According to r2SCAN, ScY3P4 (P2/c) has a density of states at the Fermi level of 0.080 per eV per atom.
At the r2SCAN level, GaSrGe2 (P-3m1) shows a density of states at the Fermi level of 0.13 per eV per atom.
According to r2SCAN, ZnCuMg2 (Cmcm) has a density of states at the Fermi level of 0.23 per eV per atom.
According to r2SCAN, Zr2Ti4Ga3C3 (C2/c) has a density of states at the Fermi level of 0.40 per eV per atom.
At the r2SCAN level, Al2Ti6O (Fm-3m) shows a density of states at the Fermi level of 0.12 per eV per atom.
At the r2SCAN level, FeCo5 (P-62m) shows a density of states at the Fermi level of 1.13 per eV per atom.
At the r2SCAN level, In2AuSr (P2_1/m) shows a density of states at the Fermi level of 0.38 per eV per atom.
At the r2SCAN level, La6GaSi2 (Immm) shows a density of states at the Fermi level of 0.80 per eV per atom.